Calculated properties

Q: What does r2SCAN+SOC give for an ultrathin sheet of Mo4 S10 Ta1 (Cm, monoclinic) (N = 2 layers)?
A: The vacuum work function is 5.95 eV.

Q: What does DFT-LDA give for Rh4 Sc5 Zr1 (110) (P4/mmm, tetragonal) (9.0 Å thick)?
A: The vacuum work function is 3.53 eV.

Task: estimate the DFT (PBEsol) result for Mn1 Ti1 V2 (100) (Immm, orthorhombic) (5.8 Å thick).
Answer: vacuum work function 3.70 eV

Task: estimate the DFT-LDA result for a (10-10) film of AuBi (about 12 Å thick, with Sn for the outermost Bi).
Answer: vacuum work function 4.37 eV

Q: What does DFT (PBEsol) give for Ir2 Y5 (001) (C2/c, monoclinic) (3.5 Å thick)?
A: The vacuum work function is 2.79 eV.

Task: estimate the r2SCAN+SOC result for As1 Cu2 Sb1 Sr1 (100) (P4/nmm, tetragonal) (8.8 Å thick).
Answer: vacuum work function 4.12 eV

Task: estimate the r2SCAN meta-GGA result for Rh1 S2 Te1 (10-10) (R-3m, rhombohedral) (10.2 Å thick).
Answer: vacuum work function 5.02 eV

Task: estimate the vdW-DF result for Pt1 Ru6 (100) (C2/m, monoclinic) (4.4 Å thick).
Answer: vacuum work function 4.36 eV

Q: What does DFT-LDA give for a (101) slab of Ga4 Sc1 Ta2 (thickness ≈ 13 Å, indices referred to the ordered cell, In substituted for the outermost Ga)?
A: The vacuum work function is 4.59 eV.

Q: What does r2SCAN+rVV10 give for Nb1 Ni1 Si1 (100) (P4/nmm, tetragonal) (7.1 Å thick)?
A: The vacuum work function is 4.41 eV.

Task: estimate the HSE06 hybrid DFT result for a (101) slab of Au1 Bi2 Y1 (approximately 8 Å in thickness, {112}-oriented in the parent tetragonal frame, tin in place of the outermost bismuth).
Answer: vacuum work function 4.42 eV

Q: What does r2SCAN meta-GGA give for Al3 Ge2 Ni1 Y3 (10-10) (P-62m, hexagonal) (6.0 Å thick)?
A: The vacuum work function is 3.34 eV.

Q: What does DFT (PBEsol) give for NiTi martensite (001) (4.6 Å thick)?
A: The vacuum work function is 3.85 eV.

Task: estimate the SOGGA result for a (110) slab of Hf1 Pb1 Pt1 (~11 Å thick, outermost Pb replaced by Si).
Answer: vacuum work function 4.01 eV

Q: What does BEEF-vdW give for a (010) slab of B2 La1 Ru2 (~9 Å thick, outermost La replaced by Y)?
A: The vacuum work function is 4.42 eV.

Task: estimate the BEEF-vdW result for Ca1 Ge1 Zn1 (10-10) (P-62m, hexagonal) (6.0 Å thick).
Answer: vacuum work function 3.29 eV

Task: estimate the r2SCAN meta-GGA result for Ag1 La1 Y1 Zn1 (110) (F-43m, cubic) (15.5 Å thick).
Answer: vacuum work function 3.16 eV

Q: What does HSE06 hybrid DFT give for a neutral Ta vacancy in a sheet of Ta3CSe3 (28-atom cell) (remark: doubtful)?
A: The vacuum work function is 5.12 eV.

Task: estimate the DFT (PBEsol) result for Cl1 Cu1 I1 O2 Sr2 (100) (I4mm, tetragonal) (5.9 Å thick).
Answer: vacuum work function 4.07 eV

Task: estimate the rev-vdW-DF2 result for a (0001) slab of Au1 Co2 Sc4 (approximately 14 Å thick, indexed in the unit cell of the ordered structure).
Answer: vacuum work function 2.79 eV

Q: What does HSE06 hybrid DFT give for Au1 Pd5 (100) (C2/m, monoclinic) (4.5 Å thick)?
A: The vacuum work function is 5.27 eV.

Q: What does HSE06 hybrid DFT give for Ba1 Ga2 Pt2 Sr1 (11-20) (P-3m1, trigonal) (6.5 Å thick)?
A: The vacuum work function is 2.93 eV.

Q: What does r2SCAN meta-GGA give for the (0001) surface of Sc3Rh2 (P-3m1) (5.5 Å film)?
A: The vacuum work function is 2.77 eV.

Task: estimate the DFT (PBEsol) result for Co2 Ni1 Si2 Ti1 (100) (Pmn21, orthorhombic) (5.4 Å thick).
Answer: vacuum work function 4.63 eV

Q: What does r2SCAN meta-GGA give for Au1 Ir2 Zn3 (110) (P4/mmm, tetragonal) (8.7 Å thick)?
A: The vacuum work function is 5.01 eV.

Q: What does DFT (PBEsol) give for Au2 N1 Sr4 (100) (I4/mmm, tetragonal) (10.1 Å thick)?
A: The vacuum work function is 2.48 eV.

Q: What does r2SCAN meta-GGA give for Nb2 Pd1 (100) (I4/mcm, tetragonal) (6.3 Å thick)?
A: The vacuum work function is 3.99 eV.

Task: estimate the r2SCAN+SOC result for Ag1 Bi1 In1 (110) (F-43m, cubic) (12.0 Å thick).
Answer: vacuum work function 4.18 eV

Task: estimate the HSE06 hybrid DFT result for Co1 Ni1 Pd1 (100) (C2/m, monoclinic) (21.3 Å thick).
Answer: vacuum work function 4.37 eV

Task: estimate the DFT (PBEsol) result for the (100) surface of NbMn4P2 (P42/mnm) (6.7 Å film) (remark: doubtful).
Answer: vacuum work function 4.11 eV

Q: What does rVV10 give for an ultrathin sheet of Hf2 Se6 Ta1 (C2/m, monoclinic) (number of layers: 1) (remark: doubtful)?
A: The vacuum work function is 5.05 eV.

Q: What does HSE06 hybrid DFT give for the (10-10) surface of Mg6PtAg2 (P-3m1) (4.1 Å film) (remark: doubtful)?
A: The vacuum work function is 3.37 eV.